## acidic Ga–As hydrolysis (cluster: Ga(OH)<sub>2</sub>(H<sub>2</sub>O)-AsH<sub>2</sub>, model for: GaAs, etchant: aq. H<sub>3</sub>O⁺), 4 further explicit waters, etchant at 1 mol/L, hydrolysis
LC-ωPBE-D3(BJ)/SMD//B3LYP-D4 results
remark: this method missed its lab check; includes the metal's uptake of water; the metal may hold too few waters
Gibbs energy change ΔG for forming the prereaction complex from the separated reactants at 25 °C: -27.4 kJ mol⁻¹
Gibbs energy of the first transition state relative to the separated reactants (3 H transfers, 25 °C): 34.5 kJ/mol
free energy of the intermediate with respect to the isolated reactants at 25 °C (bond unbroken, no new group on the metal center except water): -2.1 kJ mol⁻¹
relative Gibbs energy of the post-reaction complex (25 °C, separated reactants as zero): -5.0 kJ mol⁻¹

## pair of neutral Ne and Y atoms in vacuum, lowest electronic state found, head-on collision, by centre-of-mass energy
scalar-relativistic CCSD(T) results
remark: not checked against measurements
apsis of the collision at 3000 eV: 0.3032 Å

## bare α-quartz SiO2(0001), closed by siloxane bridges, reaction HfCl4 → HfCl3* + Cl* (dissociative adsorption), 1.44 nm² cell
transition-state theory on RPBE//r2SCAN+rVV10 results
remark: r2SCAN+rVV10 missed its lab check on barriers; a lower path may exist; may be largely strain; the saddle may be that of another motion
log10(rate/s⁻¹) per free site from the gas at 1 Torr, 100 °C: -62.3
log10(rate/s⁻¹) per free site from the gas at 1 Torr, 200 °C: -49.1
log10(rate/s⁻¹) per free site from the gas at 1 Torr, 300 °C: -40.4
log10(rate/s⁻¹) per free site from the gas at 1 Torr, 400 °C: -34.2

## hexagonal ZnO (P63mc) in which Mg substitutes for 1.39% of the Zn (dopant concentration 5.9×10²⁰ cm⁻³), periodic array of neutral dopants, at the undoped r2SCAN lattice, no spin-orbit coupling
TASK on r2SCAN geometries results
remark: not checked against measurements
Ω<sub>cell</sub> × rms electron–dopant matrix element M<sub>kk</sub>′ for k and k′ 0.40 Å⁻¹ apart at 0.54 eV from the band edge: 36 eV Å³

## bare Cu(111), Hf(NO3)4 adsorbed on a full inhibitor layer of butanethiol (bound by BuSH → C4H9S* + ½ H2; 6.1 per nm²), 1.48 nm² cell
transition-state theory on optB88-vdW//r2SCAN+rVV10 results
remark: not checked against measurements; with estimated vibrations
Arrhenius activation energy of molecular desorption at 250 °C: 0.78 eV
log10[k<sub>des</sub>,mol (s⁻¹)] at 150 °C: 8.3
log10[k<sub>des</sub>,mol (s⁻¹)] at 250 °C: 10.1
log10[k<sub>des</sub>,mol (s⁻¹)] at 350 °C: 11.3

## junction of two Si-terminated CaF2-type CoSi<sub>2</sub>(111) electrodes separated by a layer of Cl with an areal density of 11.4 atoms nm⁻², listed from the bottom up, close-packed rows parallel, the two leads twinned
RPBE results
remark: the same calculation in r2SCAN missed its lab check; an idealized interface; a small or negative work is unsure
W<sub>sep</sub> at the weakest cut: -0.14 J/m2

## the gas-phase ligand exchange MoO2F2 + AlI3 → MoO2FI + AlFI2
ωB97X-D3(BJ) results
S(products) − S(reactants) at 298 K and 1 bar: 19.2 J/(mol K)
zero-point energy correction to the reaction enthalpy: 0.1 kJ mol⁻¹

## the gas-phase dissociative ionization e⁻ + BF(OH)2 → B(OH)2 + F⁺ + 2 e⁻
B2GP-PLYP-D3(BJ)//ωB97X-D3(BJ) results
remark: not checked against measurements
thermochemical threshold at 0 K: 24.54 eV

## gas-phase reaction SnCl2(NHMe2) → SnCl2 + HNMe2
a collision-limit estimate on ωB97M-V//PBE0-D3(BJ) results
remark: not checked against measurements
upper bound on log10(k∞/s⁻¹) at 200 °C: 6.1
upper bound on log10(k∞/s⁻¹) at 300 °C: 8.3
upper bound on log10(k∞/s⁻¹) at 400 °C: 9.8

## amorphous Al2O3 with 7.2 OH per nm², reaction SiMe2(nBu)(NMe2) → SiMe2(nBu)* + NMe2* (SiMe2(nBu)(NMe2) = butyl(dimethylamino)dimethylsilane), 2.22 nm² cell
optB88-vdW//r2SCAN+rVV10 results
remark: r2SCAN+rVV10 missed its lab check on barriers; one patch of a glass that a learned potential made; the slab has a lower form
energy barrier with respect to the adsorbed state: 1.54 eV
transition-state energy relative to the separated reactants: -0.06 eV

## GaAs, Re<sub>Ga</sub>
DD-RSH-CAM results
d<sub>min</sub>(Re–As), q = +1: 2.40 Å
displacement of Re from the lattice site in charge state +1: 0.06 Å
d<sub>min</sub>(Re–As), q = 0: 2.39 Å
displacement of Re from the lattice site in charge state 0: 0.04 Å
d<sub>min</sub>(Re–As), q = -1: 2.37 Å
displacement of Re from the lattice site in charge state -1: 0.10 Å

## CH on CHC/Rh(111) at a precoverage of 3.0 CHC/nm², 1.01 nm² cell
rev-vdW-DF2 results
q<sub>Bader</sub>(ads): -0.28 e
ΔΦ<sub>ads</sub>: -0.19 eV
maximum harmonic vibrational wavenumber of the adsorbate: 2962 cm-1

## an O vacancy with added Se near the interface of amorphous SiO2 on amorphous InGaZnO4 (model 2), 1.2 Å into the amorphous InGaZnO4 from interface 1
DFT-HSE06 results
remark: one site in one model; the defect moves or rebonds away from this site; a nearby site is lower; a lower structure may be missing; its depth differs with its charge; not checked against measurements
energy released on binding a free Se atom, with the defect in charge state +2 both before and after: 1.30 eV
E<sub>bind</sub> of Se (isolated-atom reference, positive = stable against loss of the atom), E<sub>F</sub> at the amorphous InGaZnO<sub>4</sub> VBM: 1.30 eV
energy released on binding a free Se atom, with the Fermi level at mid-gap of amorphous InGaZnO<sub>4</sub>: 1.30 eV

## ZnTe, B<sub>Te</sub>
DD-RSH-CAM results
remark: a further charge may be stable
maximum stable charge state: 0.00 e
lowest stable charge state q: -3 e

## CuAl2 (I4/mcm), S migration by the interstitial mechanism, in the fastest direction, along [001], under 1 bar of S2, as if the solution stayed dilute and no compound formed
PBEsol + harmonic transition-state theory on rescaled r2SCAN geometries and vibrations results
remark: not checked against measurements; beyond the dilute limit, so only a formal value
log₁₀ of the permeability Φ (atoms m⁻¹ s⁻¹) at 100 °C: 7.9

## polar o-Hf<sub>0.25</sub>Zr<sub>0.75</sub>O<sub>2</sub> with 3.12% of the cations replaced by Ce, stress-free, one quasi-random Zr24Hf7CeO64 cell, uniform polarization reversal through the tetragonal structure
r2SCAN+rVV10 results
remark: not checked against measurements
ferroelectric switching barrier: 44.9 meV per formula unit
energy of the polarization-reversed state with respect to the starting state, for a fixed dopant arrangement: -0.1 meV per formula unit
c-axis spontaneous polarization, half the polarization change on switching: 52.6 μC/cm2